Calculated properties

| formula | system | functional | remark | result |
|---|---|---|---|---|
| Si(100)-2×1 with the dangling bond of every dimer atom saturated by one H | etch step (*Si)2(*SiH)Si(CH3) + HCl(g) → (*Si)2SiCl(CH3) + *SiH2 (HCl breaking the Si-Si dimer bond), 1.18 nm² surface cell | HSE06-D3(BJ)//r2SCAN+rVV10 with a ωB97M-V cluster correction | r2SCAN+rVV10 missed its lab check on barriers | activation barrier relative to the adsorbed reactants 1.42 eV; barrier height relative to the separated reactants 1.28 eV; activation energy of the reverse reaction 2.10 eV; Ea,overall (largest value of later-state energy minus earlier-state energy) 1.42 eV |
| hydroxylated (101) surface of α-cristobalite SiO2, 4.9 OH nm⁻², all single silanols | reaction Mg-O-H* + Hf(NMe2)4 → Mg-O-Hf(NMe2)3* + HNMe2 (next cycle's ligand exchange; following O-H* + MgCp2 → O-Mg(C5H5)* + CpH and then O-Mg(C5H5)* + H2O → O-Mg(OH)* + CpH; the grafted Mg is bonded to two O and one OH of the surface), 1.63 nm² surface cell | HSE06-D3(BJ)//r2SCAN+rVV10 | r2SCAN+rVV10 missed its lab check on barriers; a barrierless path may exist; a lower path may exist; other bonds change too; the reference surface relaxed to a lower form | activation barrier relative to the adsorbed state 0.63 eV |